Simulation summary

An O atom (bonded to 1 In, 1 Ga and 1 Zn; 3.72 Å from the defect) at interstitial H (charge -1; as H on metal; nearest metals Zn at 1.7 Å, Zn at 1.8 Å, Ga at 3.3 Å, In at 3.5 Å and In at 3.6 Å) in low-density a-InGaZnO4 (ρ = 5.24 g/cm³) was studied in r2SCAN (remark: not checked against measurements; a learned potential made the glass; usually not the lowest form at this charge; includes a lasting rearrangement of the glass; without the cell's charged background, about 0.2 eV higher per unit of positive charge; with the core hole its sign may differ), where its initial-state ΔBE(O 1s) vs. the O mean in the defect-free film equals -0.10 eV and its initial-state O 1s core-level shift (CLS) from the same atom's binding energy in the pristine structure equals -0.01 eV.